DFT results

Compound & Case & Theory & Remark & Result \\
\hline
α-cristobalite SiO2(101) with 4.9 single silanols per nm² & band of the bend of CH bonded to two C (mixed with the skeletal bend at C bonded to two C and Si; the 6th highest in wavenumber of 7 such; one mode per cell) at the reacting site after the step O-H* + SiPh(OMe)3 → O-SiPh(OMe)2* + MeOH, 1.6 nm² cell & GGA-PBEsol & not checked against measurements; the product may have lower forms & surface-normal component of the infrared intensity per cell 0.3 km/mol \\
Si(001)-2×1 with adsorbed H on all spectator sites & band of the wag of SbH2 bonded to Ge (one mode per cell) at the reacting site after the step SbH3(g) → SbH2* + H* (at the two atoms of one dimer (bare Ge and bare Ge)), cell area 2.4 nm² & GGA-PBEsol & not checked against measurements; the product may have lower forms; rough, from few k-points & per-cell infrared absorption intensity summed over x and y in the surface plane 49 km/mol \\